Computed values

C6H10Br2N2Pt [P2_1/c, monoclinic] (at 4 gigapascals) was studied in r2SCAN+D3(BJ) (remark: doubtful: the cell isn't fully relaxed), where its calculated energy gap equals 2.49 eV.

F6KMnV [P312, trigonal] (biaxial ε_∥ = -1%, (0001) plane) was studied in HSE, where its calculated energy gap equals 3.57 eV.

Ag3NiO6 [Cmmm, orthorhombic] (at the lattice parameters of NiCu3O6) was studied in PBEsol+DMFT, where its calculated energy gap equals 0.00 eV.

Within GGA-PBEsol, Al4As3In2P3 [P3m1, trigonal] is found to have a calculated energy gap of 0.63 eV.

Within r²SCAN, Al4Co4MoNbTi2 [Cm, monoclinic] is found to have a calculated energy gap of 0.00 eV.

Within HSE, CrZn [P4/nmm, tetragonal] (AFM ↑↓↑↓) is found to have a calculated energy gap of 0.00 eV.

CaCuMg5Zn [C2, monoclinic] was studied in r²SCAN, where its calculated energy gap equals 0.00 eV.

Within HSE, Mn5Ge [P-62m] is found to have a calculated energy gap of 0.00 eV.

Within DFT-LDA, Cd3Hg3Se2Te4 [Cm] is found to have a calculated energy gap of 0.00 eV.

CuGaMgTe3 [Cm, monoclinic] (at the lattice parameters of MgCuInTe3) was studied in B1WC, where its calculated energy gap equals 1.07 eV.

Within GGA-PBEsol, Hf2ZrV3N6 [P-62m] is found to have a calculated energy gap of 0.00 eV.

OsF2I2 [Cmmm] was studied in HSE, where its calculated energy gap equals 1.82 eV.